DFT results

1. Pnma GeS(001) with a Fm-3m NaBr(110) overlayer: r2SCAN+rVV10 work of separation W_sep 0.216 J/m2, d_min (film–substrate) 2.91 Å, interfacial dipole shift -0.451 eV
2. P63/mmc Zr2InN(0001) with a P6/mmm YB2(10-11) overlayer: r2SCAN+rVV10 work of separation W_sep 3.28 J/m2, d_min (film–substrate) 2.43 Å, contact potential difference Φ(film) − Φ(substrate) -1.27 eV
3. Rh(001) on Ti-ended PbTiO3(100) (tetragonal perovskite structure): r2SCAN+rVV10 (remark: this method failed a lab check: a work of adhesion's change between two substrates) work of separation W_sep 1.86 J/m2, metal–substrate work of adhesion Wa (not exceeding 2σ_metal) 1.86 J/m2, equilibrium wetting angle θeq 113 degrees
4. Pm-3m FeCo(110) contact to Pnma LaGaO3(001), lattice match 2: r2SCAN+rVV10 with HSE06 band edges (remark: this method failed a lab check: a barrier's change between two metals on one substrate) electron injection barrier 1.90 eV, hole injection barrier 3.61 eV
5. Er2OsIr in P4/mmm: r2SCAN formation energy -0.60 eV/atom
6. F-43m ZnS(110)/Cm AlGa3N4(010) [wurtzite (11-20)] heterojunction, lattice match 2: r2SCAN+rVV10 with HSE06 band edges valence band offset ΔEv (positive if lower in the substrate) 0.773 eV, conduction band offset ΔEc (positive if lower in the substrate) 0.445 eV
7. Fd-3m Ge(110) with a Fddd Ag2SO4(011) overlayer: r2SCAN+rVV10 work of separation W_sep 1.16 J/m2, d_min (film–substrate) 1.93 Å, interfacial dipole shift 0.0786 eV
8. Ta6AlC6O2 in No. 115: r2SCAN weight gain in the first step of copper uptake 49.6 %
9. P4/nmm BiOF(001) with a P6/mmm YSi2(10-10) overlayer: r2SCAN+rVV10 d_min (film–substrate) 2.23 Å, interfacial dipole shift 1.01 eV
10. C2/c V2Se9(110) with a F-43m CdS(100) overlayer: r2SCAN+rVV10 work of separation W_sep 0.570 J/m2, d_min (film–substrate) 2.28 Å, interfacial dipole shift 0.488 eV
11. Cmcm VB(010) with an Im-3m V(100) overlayer: r2SCAN+rVV10 work of separation W_sep 7.24 J/m2, d_min (film–substrate) 2.30 Å, contact potential difference Φ(film) − Φ(substrate) -0.133 eV
12. P42/mnm MgF2(110)/Fd-3m C(110) heterojunction, lattice match 3: r2SCAN+rVV10 with HSE06 band edges valence band offset ΔEv (positive if lower in the substrate) -4.41 eV
13. Ir(001)/CaTiO3(100): r2SCAN+rVV10 interfacial spacing d 1.96 Å
14. Fm-3m K2SiF6(111)/P-3m1 Ba5Ta4O15(0001) heterojunction: r2SCAN+rVV10 with HSE06 band edges valence band offset ΔEv (positive if lower in the substrate) -2.97 eV, conduction band offset ΔEc (positive if lower in the substrate) 2.89 eV
15. P63/mmc Ru(10-10) contact to Fd-3m ZnGa2O4(100): r2SCAN+rVV10 with HSE06 band edges (remark: this method failed a lab check: a barrier's change between two metals on one substrate) electron injection barrier 0.663 eV, hole injection barrier 3.76 eV
16. Pm-3m KMgF3(100) on Fm-3m SrSe(100): r2SCAN+rVV10 work of separation W_sep 0.459 J/m2, d_min (film–substrate) 2.61 Å, interfacial dipole shift -0.336 eV
17. TaVCr in Imma: r2SCAN net magnetization 0.00 Bohr magnetons per atom
18. bilayer with PtSTe on top of HfS2: HSE06 with r2SCAN's spin-orbit shift (remark: unreliable, as it has next to no gap) calculated band gap of the bottom layer 2.01 eV, calculated band gap of the top layer 1.23 eV
19. Pm-3m YMg(100) on P63mc ZnO(11-20): r2SCAN+rVV10 d_min (film–substrate) 2.09 Å, interfacial dipole shift -1.59 eV
20. C2/m Sc2Si2O7(010)/P-31m InSiTe3(0001) heterojunction: r2SCAN+rVV10 with HSE06 band edges valence band offset ΔEv (positive if lower in the substrate) -1.77 eV, conduction band offset ΔEc (positive if lower in the substrate) 3.74 eV
21. TiNi9Ge2 in No. 164: r2SCAN formation energy -0.30 eV/atom
22. InxGa1−xAs (x = 0.875)/InxAl1−xAs (x = 0.3125) (substrate: In0.375Al0.625As(001)): HSE06 with spin–orbit coupling conduction band offset ΔEc (positive if lower in the first layer) 0.976 eV, valence band offset ΔEv (positive if lower in the second layer) 0.483 eV, calculated band gap of the first layer 0.376 eV, calculated band gap of the second layer 1.83 eV
23. ZnGa2GeP4 in No. 121: G₀W₀@r2SCAN (with r2SCAN's spin-orbit coupling added) calculated Eg^dir (G0W0+SOC) 2.07 eV, calculated Eg,dir − Eg (G0W0+SOC) 0.18 eV
24. Pnma LaBO3(011) with a P42/mnm ZnF2(101) overlayer: r2SCAN+rVV10 work of separation W_sep 0.851 J/m2, d_min (film–substrate) 2.06 Å, interfacial dipole shift 1.41 eV
25. hexagonal hafnium diboride: r2SCAN formation energy -1.07 eV/atom; vs measured: formation enthalpy = -329 kJ/mol (298 K)
26. Fm-3m ZrN(100) with a Pm-3m MgAg(100) overlayer: r2SCAN+rVV10 work of separation W_sep 2.15 J/m2, d_min (film–substrate) 2.18 Å, contact potential difference Φ(film) − Φ(substrate) 1.31 eV
27. A-type yttrium sesquioxide: r2SCAN calculated minimum vertical gap between the valence and conduction bands 5.20 eV; vs measured: Y2O3 (Ia-3): band gap = 5.6 eV (approximate value)
28. P63/mmc Co(0001) contact to P63/mmc BN(0001), lattice match 2: r2SCAN+rVV10 with HSE06 band edges (remark: this method failed a lab check: a barrier's change between two metals on one substrate) electron injection barrier 2.46 eV, hole injection barrier 3.06 eV
29. amorphous La0.6Al0.4O1.09N0.27–4H-SiC interface: r2SCAN (remark: a learned potential made the glass) insulator density 5.12 g/cm^3, insulator's high-frequency relative permittivity ε∞ 4.07
30. Imma Zn2SnO4(010) [spinel (110)] with an I4/mmm In(101) overlayer: r2SCAN+rVV10 d_min (film–substrate) 2.12 Å, interfacial dipole shift -0.707 eV
31. P4mm PbTiO3(100) with a Pm-3m KMgF3(100) overlayer: r2SCAN+rVV10 work of separation W_sep 1.66 J/m2, d_min (film–substrate) 2.06 Å, interfacial dipole shift -1.88 eV
32. Fm-3m CaTe(100) with a Fm-3m CdF2(111) overlayer: r2SCAN+rVV10 work of separation W_sep 0.781 J/m2, d_min (film–substrate) 2.23 Å, interfacial dipole shift 0.466 eV